Simulation summary

Formula & Method & Remark & Mass per unit volume [g/cm^3] \\
\hline
amorphous In50Hf30Ga20 oxide & r2SCAN+rVV10 & a learned potential made the glass & 7.30 \\